{"formula": "monoclinic Hf3Ta4NbC8", "sg": "Cm, No. 8", "case": "N_C (site 2 of 8), 1 in every 24 substituted", "xc": "HSE12", "density of states within about 0.4 eV of the Fermi energy [states/eV per atom]": 0.218}
{"formula": "tetragonal CaMgAg4Au", "sg": "I-4m2, No. 119", "xc": "r2SCAN+D3(BJ)-ATM+SOC", "density of states within about 0.4 eV of the Fermi energy [states/eV per atom]": 0.366, "energy relative to the composition-weighted average of CaMgAg5 and CaMgAu5 in their I-4m2 forms [meV per atom]": -0.443}
{"formula": "monoclinic Au6AgSn5", "sg": "Pm, No. 6", "case": "Mg_Ag, 1 in every 4 substituted", "xc": "HSE06", "density of states within about 0.4 eV of the Fermi energy [states/eV per atom]": 0.303}
{"formula": "Y6In2N", "sg": "Fm-3m", "xc": "optB88-vdW", "remark": "doubtful", "density of states within about 0.4 eV of the Fermi energy [states/eV per atom]": 0.738}
{"formula": "MgSnIn4Se8", "sg": "R3m", "case": "neutral Sn-on-Se antisite (next to 3 In and 1 Mg), 28-atom cell", "xc": "r2SCAN", "density of states within about 0.4 eV of the Fermi energy [states/eV per atom]": 0.263}
{"formula": "tetragonal La5Ag2Sb", "sg": "I4/mcm, No. 140", "case": "neutral N_i, 32-site supercell", "xc": "PBEsol", "density of states within about 0.4 eV of the Fermi energy [states/eV per atom]": 1.182}
{"formula": "orthorhombic MgCdHf2Bi2", "sg": "Cmcm, No. 63", "xc": "EV93", "density of states within about 0.4 eV of the Fermi energy [states/eV per atom]": 0.476}
{"formula": "tetragonal Nb2MoSi", "sg": "P42/mmc, No. 131", "xc": "vdW-DF3-opt2", "density of states within about 0.4 eV of the Fermi energy [states/eV per atom]": 0.687}
{"formula": "Ca2RhPdSn4", "sg": "Amm2", "case": "Ag substituting for Rh, 1 in 4", "xc": "optB86b-vdW", "density of states within about 0.4 eV of the Fermi energy [states/eV per atom]": 0.379}
{"formula": "PtNi3CuAl3", "sg": "P4mm", "case": "Rh substituting for Pt, 1 in 4", "xc": "LDA", "density of states within about 0.4 eV of the Fermi energy [states/eV per atom]": 0.428}
{"formula": "orthorhombic Zr3Ti3V4Si6", "sg": "Amm2, No. 38", "xc": "r2SCAN", "density of states within about 0.4 eV of the Fermi energy [states/eV per atom]": 0.610}
{"formula": "In2BNP2", "sg": "P3m1", "xc": "optB88-vdW", "density of states within about 0.4 eV of the Fermi energy [states/eV per atom]": 0.096}
{"formula": "orthorhombic Sc6NiZn5", "sg": "Cmmm, No. 65", "case": "neutral V_Sc (next to 1 Ni, 6 Sc and 7 Zn), 36-site supercell", "xc": "PBEsol", "density of states within about 0.4 eV of the Fermi energy [states/eV per atom]": 0.802}
{"formula": "tetragonal TiTaC2", "sg": "P4mm, No. 99", "case": "Zr_Ta (site 3 of 3), 1 in every 12 substituted", "xc": "r2SCAN", "density of states within about 0.4 eV of the Fermi energy [states/eV per atom]": 0.268}
{"formula": "trigonal Ta2WMoS8", "sg": "P3m1, No. 156", "case": "neutral Mo_Ta (site 1 of 2), 48-site supercell", "xc": "rVV10", "density of states within about 0.4 eV of the Fermi energy [states/eV per atom]": 0.324}
{"formula": "tetragonal HfMoN", "sg": "P4/nmm, No. 129", "xc": "AM05", "density of states within about 0.4 eV of the Fermi energy [states/eV per atom]": 0.424}
{"formula": "Ca2Pd3Ag", "sg": "R-3m", "xc": "r2SCAN", "density of states within about 0.4 eV of the Fermi energy [states/eV per atom]": 0.385}
{"formula": "tetragonal Pt9Zn2Sn", "sg": "P4/mmm, No. 123", "case": "neutral V_Pt (site 4 of 4), 24-site supercell", "xc": "PBEsol", "density of states within about 0.4 eV of the Fermi energy [states/eV per atom]": 0.678}
{"formula": "monoclinic Al3InGa2Te6", "sg": "Cm, No. 8", "xc": "SCAN", "density of states within about 0.4 eV of the Fermi energy [states/eV per atom]": 0.331}
{"formula": "rhombohedral Pd2AgCuIn", "sg": "R3m, No. 160", "xc": "PBEsol", "density of states within about 0.4 eV of the Fermi energy [states/eV per atom]": 0.522}
{"formula": "B2 LaIn", "xc": "HSE06", "density of states within about 0.4 eV of the Fermi energy [states/eV per atom]": 0.431}
{"formula": "monoclinic Ba2PtZn2", "sg": "C2/m, No. 12", "xc": "r2SCAN", "density of states within about 0.4 eV of the Fermi energy [states/eV per atom]": 0.623}
{"formula": "rhombohedral Sc3Ni8In", "sg": "R3m, No. 160", "xc": "SG4", "density of states within about 0.4 eV of the Fermi energy [states/eV per atom]": 0.842}
{"formula": "tetragonal Hf2NbTe2", "sg": "I4/mmm, No. 139", "case": "neutral Hf_Te, 25-site supercell", "xc": "r2SCAN+D3(BJ)", "density of states within about 0.4 eV of the Fermi energy [states/eV per atom]": 0.498}